r2SCAN with HSE06 band edges run on diamond-cubic Ge (Fd-3m), substitutional manganese, μ_i = μ_i(pure element) for every species (remark: an unsure finite-size correction; not checked against measurements) finished: formation energy with the Fermi level at midgap = 0.93 eV, favored charge state for the Fermi level at the gap center = -1 e
r2SCAN run on cubic Cu (Fm-3m), O interstitial at the (111) intrinsic stacking fault (remark: not checked against measurements) finished: minimum segregation energy over the fault sites (E_seg < 0 when bound) = -0.280 eV
HSE06-D3(BJ)//r2SCAN+rVV10 run on amorphous HfO2 with 6.7 OH/nm², reaction O-H* + HfCp(NMe2)3 → O-Hf(C5H5)(NMe2)2* + HNMe2 (HfCp(NMe2)3 = (cyclopentadienyl)tris(dimethylamido)hafnium) at a full inhibitor layer of methanesulfonic acid (bound by MeSO3H + OH* → CH3SO3* + H2O; 4.2 per nm²), 1.19 nm² periodic slab model (remark: not checked against measurements; a higher saddle may lie on the way; an unconfirmed saddle; one patch of a glass that a learned potential made) finished: apparent barrier (transition state vs. separated reactants) = 1.91 eV, barrier height measured from the adsorbed state = 2.78 eV, ΔE‡ shift of the TS level by the inhibitor (inhibited − uninhibited, best site on each) = 3.66 eV
B3LYP-D4/C-PCM run on the second intermediate in the aqueous cleavage of the Ge-O bond of GeCl(OH)2-OGeH3 (a cluster model of GeO2) by H2O2 (keeping its O-O bond), 3 further explicit waters, etchant at 1 mol/L, associative path; at this point: adduct finished: Ge–O distance to the leaving group = 1.929 Å
r2SCAN run on hexagonal La2Ni2I (P-6m2), crystal structure from r2SCAN (remark: without dispersion, so weakly bound layers or chains may lie too far apart) finished: ballistic-limit conductance per cross-sectional area, current crossing the (0001) plane = 0.159 ×10¹⁵ S/m², ballistic-limit conductance per cross-sectional area, current crossing the (10-10) plane = 0.392 ×10¹⁵ S/m², ballistic-limit conductance per cross-sectional area, current crossing the (11-20) plane = 0.384 ×10¹⁵ S/m², ballistic-limit conductance per cross-sectional area, current crossing the (10-11) plane = 0.376 ×10¹⁵ S/m²
r2SCAN+rVV10 run on free-standing (11-20) film of 4 cation layers cut from hexagonal (P-3m1) La2O3, hkl relative to a 3.9 Å × 3.9 Å × 6.1 Å cell, unpassivated (remark: not checked against measurements; the k-mesh can miss a band edge) finished: average ionization potential of the two surfaces = 4.14 eV, depth of the conduction band minimum below the vacuum level, averaged over both faces = 0.96 eV, calculated VBM–CBM gap (counting any surface states) = 3.17 eV
r2SCAN+rVV10 run on BPSG with an atomic ratio B:P:Si = 3:2:14 (modeled as Si28B6P4O75), one He atom, at the diffusion bottleneck of one supercell, ring containing 4 Si, 1 B, 2 P and 7 O, centred 2.03 Å from the nearest atom of the undistorted network, closest approach He···O 2.33 Å (remark: not checked against measurements; the glass is a bond-switching model) finished: bottleneck energy of the easiest permeation path through the glass, relative to the permeant in vacuum = 0.34 eV, bottleneck energy of the easiest diffusion path through the glass, relative to the most stable site = 0.38 eV, permeation-barrier zero-point correction ΔE_ZPE = 0.05 eV
r2SCAN+rVV10 run on one Ru atom on free-standing pristine monolayer h-BN, at 2% biaxial tension, at the top of the penetration barrier finished: deformation energy, E_def, of the 2D sheet = 10.94 eV
PBEsol run on Ta_2 adsorbed on a 2D h-BN monolayer, most favorable adsorption geometry found, cluster unreacted with the surface (remark: the same calculation in r2SCAN+rVV10 missed its lab check) finished: energy per atom to break the cluster up completely into isolated adatoms on the surface = 2.59 eV, binding energy of one atom to the rest of the adsorbed cluster, relative to an isolated adatom (positive if bound) = 5.17 eV, energy per atom relative to the bulk metal = 5.39 eV, E_b/n relative to isolated gas-phase atoms (positive = bound) = 3.54 eV
r2SCAN+rVV10 run on Si(100)-(2×1), with one Cl on each dimer atom, etch step (*Si)2(*SiCl)Si• + F2(g) → (*Si)2(*SiCl)SiF + F(g) (the dangling bond taking F from F2), 1.18 nm² cell (remark: other bonds change too) finished: zero-point vibrational energy correction to the overall reaction energy, separated reactants to separated products = 0.01 eV
harmonic transition-state theory on rev-vdW-DF2 run on the reaction N2H4* → NH2NH* + H* on Mo(110) precovered with 12.5 NH per nm², 1.12 nm² cell (remark: this method missed its lab check on clean surfaces' barriers; the barrier may be too high, as the path starts above the reactants' lowest state) finished: log₁₀ of the forward rate constant k_f (s⁻¹) at 200 °C = 3.6, log₁₀ of the forward rate constant k_f (s⁻¹) at 300 °C = 5.1, log₁₀ of the forward rate constant k_f (s⁻¹) at 400 °C = 6.1, log10(k_rev/s⁻¹) at 300 °C, per site at unit coverages = -0.1
scalar-relativistic r2SCAN run on an isolated pair of neutral C and I atoms, lowest electronic state found, relative to the separate atoms (remark: not checked against measurements) finished: potential energy of interaction with the atoms 0.2 Å apart = 6048.5 eV, potential energy of interaction with the atoms 0.25 Å apart = 3757.7 eV, potential energy of interaction with the atoms 0.3 Å apart = 2474.4 eV, potential energy of interaction with the atoms 0.35 Å apart = 1722.0 eV, potential energy of interaction with the atoms 0.4 Å apart = 1249.0 eV, potential energy of interaction with the atoms 0.45 Å apart = 926.2 eV